DFT results

CsRbPdSe2 (cesium rubidium palladium selenide) (space group Imm2, orthorhombic) | PBEsol | energy relative to the C2/m order with 71% unlike pairs: 0.451 meV/atom